When the (001) face of orthorhombic CsO4I (14.4 Å film) is calculated with WC (remark: doubtful: it includes the strain energy of another functional's geometry), the surface energy is 0.11 J/m2.

When the (100) face of CaRhBi in Pnma, no. 62 (7.3 Å film) is calculated with DFT-PBEsol, the surface energy is 0.83 J/m2.

We ran MACE-MPA-0 (machine-learned potential) on the (100) face of Pd4Ag3Ga in I4/mmm, no. 139 (8.3 Å film) and found that its surface energy is 1.02 J/m2.

We ran DFT-PBEsol on the (101) face of Ti5Ru4Rh in P4/mmm, no. 123 (12.0 Å film) and found that its surface energy is 3.04 J/m2.